Simulation summary

crystal  symmetry  system  functional  remark  Eb(solute–vacancy), with Eb > 0 for attraction [eV]
cubic N1 Zr1  No. 225  Co diffusing by the vacancy mechanism, substituting for Zr, as a complex with a vacant Zr site  r2SCAN  not checked against measurements  0.07
NiAl  Pm-3m  Cu migration by the vacancy mechanism, on Al's site, paired with a vacancy of Al  r2SCAN  not checked against measurements  0.08
orthorhombic Si2 Ti1  No. 70  W diffusing by the vacancy mechanism, substituting for Ti, as a complex with a vacant Ti site, axes ordered a < b < c  PBEsol on r2SCAN geometries  not checked against measurements  0.10
cubic C1 Ta1  No. 225  Ru diffusing by the vacancy mechanism, substituting for C, as a complex with a vacant C site  r2SCAN  not checked against measurements  0.10
cubic Al1 Ru1  No. 221  Zn diffusing by the vacancy mechanism, substituting for Al, as a complex with a vacant Al site  r2SCAN  not checked against measurements; a structure wasn't relaxed in its final electronic state; the vacancy wasn't relaxed in its final electronic state  0.23
tetragonal Al2 Cu1  No. 140  Rh diffusing by the vacancy mechanism, substituting for Al, as a complex with a vacant Al site  PBEsol on r2SCAN geometries  not checked against measurements; a lower resting form in this method isn't counted  0.17
cubic Hf1 N1  No. 225  Ni diffusing by the vacancy mechanism, substituting for Hf, as a complex with a vacant Hf site  RPBE on r2SCAN geometries  not checked against measurements  0.03